cubic Dy₂O₃, palladium on the dysprosium site, substitutional site 8a, coordination number 6 with O ligands, mean bond length at the site 2.28 Å; r²SCAN with HSE06 band edges (remark: less sure for a partly filled d or f shell; a charge may not be stable; the host's gap may be too narrow); (-1/-2) double acceptor level above the valence band 3.96 eV; (-1/-2) double acceptor level below the conduction band 1.50 eV; (-2/-3) triple acceptor level above the valence band 4.06 eV; (-2/-3) triple acceptor level below the conduction band 1.40 eV
Al₇BN₈ (Cm), iron on the boron site, alloy with an ordered atomic arrangement; DFT-HSE06 (remark: less sure for a partly filled d or f shell; a charge may not be stable; the carriers may be the host's own; the host's gap may be too narrow; this method missed its lab check); (-1/-3) transition level above the valence band 4.89 eV; (-1/-3) transition level below the conduction band 0.15 eV